First-principles data

r2SCAN molecular dynamics gives the recoil ejection of SiCl from the surface of (101) face of low-cristobalite SiO<sub>2</sub> carrying 4.9 Cl atoms per nm² (kick along the outward normal to the group SiCl as a whole, which has 3 Si-O bonds to the surface and whose Si lies 1.88 Å below the highest atom, 1.63 nm² cell at 0 K, one trajectory after a recoil of 39.05 eV) a rise of the SiCl (at 40.3 fs) of 3.53 Å, a rise of the SiCl (at 47.53 fs) of 4.06 Å, a rise of the SiCl (at 53.98 fs) of 4.52 Å, a rise of the SiCl (at 61.74 fs) of 5.08 Å and a rise of the SiCl (at 68.58 fs) of 5.56 Å.